DFT results

crystal; symmetry; lab value; functional; remark; result
BaLaNiRuO6; F-43m; -; DFT (r2SCAN); -; volume 12 Å³ per atom
uranium boride UB; Cmcm; -; DFT (r2SCAN); -; formation energy -0.2 eV per atom
Ca3Tl intermetallic; Fm-3m; -; DFT (r2SCAN); -; formation energy -0.2 eV per atom
lead hafnium fluoride PbHfF6; R-3; -; hybrid DFT (HSE06); -; computed band gap 7.1 eV
Na7O2I3; I4/mmm; -; hybrid DFT (HSE06); -; computed band gap 3.6 eV
Cs2Pt (cesium platinide); P6_3/mmc; -; HSEsol; -; "computed least direct gap 2.57 eV; computed band gap with spin-orbit coupling 2.18 eV; density 7.09 g/cm³; energy above competing phases 137 meV/atom"
Sr3Cr2W2O12; P-4m2; -; DFT (r2SCAN); -; computed band gap 1.4 eV
magnesium iron fluoride MgFe2F6; Cmmm; -; r²SCAN+U; -; "largest atomic moment 3.48 μB; magnetisation 0.44 T; lead of parallel spins over the best other order -8.3 meV per magnetic atom"
rubidium mercury fluoride Rb3HgF5; P4/mmm; -; hybrid DFT (HSE06); -; computed least direct gap 4.96 eV
MoSi2O5(AsO4); Ccc2; -; r²SCAN+U; the magnetic order is undecided; "largest atomic moment 0.42 μB; magnetisation 0.00 T; lead of parallel spins over the best other order -1 meV per magnetic atom"
CoP2O6 (cobalt metaphosphate); C2; -; r²SCAN+U; -; density 3.06 g/cm³
MnSe (manganese selenide); Cm; "MnSe (α, Fm-3m): cohesive energy 697.9 kJ/mol (0 K, mass spectrometry); MnSe (α, NaCl type, Fm-3m): density 5.47 g/cm³ (X-ray lattice constant)"; r²SCAN+rVV10; -; "density 4.91 g/cm³; cohesive energy 3.94 eV/atom"